Computed values

HfO2/SiO2 on Si0.75Ge0.25(001) strained to Si, Si atom (bonded to 1 O at 1.65 Å, 1 Br at 2.25 Å, 1 Si at 2.31 Å and 1 Ge at 2.32 Å; bonded to the added Br; 0.8 Å into the Si0.75Ge0.25 from the Si0.75Ge0.25/SiO2 interface at the channel's upper face) at a Si dangling bond (backed by one Ge, one O and one Si) with added Br (charge 0; 0.2 Å into the Si0.75Ge0.25 from the Si0.75Ge0.25/SiO2 interface at the channel's upper face) in a stack; HSE (remark: one small model of the interface; the alloy is an ordered stand-in); q_IAO(Si) in the ground state: 0.78 e